First-principles data

Task: estimate the r2SCAN molecular dynamics result for the recoil ejection of NH4 from the surface of rearranged form of amorphous Si3N4 with NH2 and NH, then modified (added HCl: 5.2 per nm²) (kick along the outward normal to the group NH4 as a whole, which has no covalent bonds to the surface and whose N lies 1.01 Å below the highest atom, 1.16 nm² cell at 0 K, one trajectory after a recoil of 5.975 eV) (remark: a learned potential made the glass).
Answer: rise of the NH4 (at 6.73 fs) 0.54 Å, rise of the NH4 (at 13.57 fs) 1.06 Å, rise of the NH4 (at 20.3 fs) 1.56 Å, rise of the NH4 (at 26.74 fs) 2.01 Å, rise of the NH4 (at 34.7 fs) 2.54 Å and rise of the NH4 (at 42.68 fs) 3.03 Å